First-principles data

Formula	Symmetry	Case	Method	Result
Li2SnSe3	Cc	element: H	HSE06+D3	mean binding energy of H in the voids -0.65 eV; swelling on filling with H 6.3 %; computed band gap once filled with H 2.03 eV
tetragonal HfAg intermetallic	P4/nmm	element: H	r²SCAN	mean binding energy of H in the voids 0.48 eV; swelling on filling with H 5.6 %; H atoms taken up per formula unit 1
monoclinic Mo₂SbS₂	P2₁/m	element: H	r²SCAN	mean binding energy of H in the voids -0.39 eV; swelling on filling with H 12.4 %; H atoms taken up per formula unit 1